- transition state of the gas-phase ligand exchange Ir(EtCp)(CO)2 + AlCl3 → IrCl(CO)2 + Al(EtCp)Cl2, singlet pathway, elementary step 2 of 2: ωB97X-D3(BJ) abs(ν_imag) 57 cm^-1, Ir···Cl separation in the additional bonding contact between the reactants 2.62 Å, order of the additional iridium-chlorine bond between the two reacting species from Mayer analysis 0.23, Hirshfeld partial charge summed over the first reactant's atoms 0.06 e
- TS2 structure on the Al–O cleavage pathway of AlF2(H2O)-OAl(OH)2(H2O) (a molecular model of Al2O3) reacting with HF in water, 3 further explicit waters, etchant at 1 mol/L, a path on which the metal first binds the new group; at this point: Al-O breaks: B3LYP-D4/C-PCM magnitude of the unstable-mode frequency 52 cm^-1
- transition state for conversion of SiH2INH2 and NH3 into SiH2(NH2)2 and HI by homogeneous vapor-phase protonolysis, singlet pathway, elementary step 1 of 2: ωB97X-D3(BJ) abs(ν_imag) 134 cm^-1, Hirshfeld partial charge summed over the first reactant's atoms -0.35 e
- the transition state of the gas-phase silylation Al(CH3)2Cl + Si2Cl6 → Al(SiCl3)(CH3)Cl + SiCl3CH3, singlet path: ωB97X-D3(BJ) abs(ν_imag) 123 cm^-1, Al···Cl separation in the additional bonding contact between the reactants 2.38 Å, order of the additional aluminum-chlorine bond between the two reacting species from Mayer analysis 0.51, Hirshfeld partial charge summed over the first reactant's atoms 0.00 e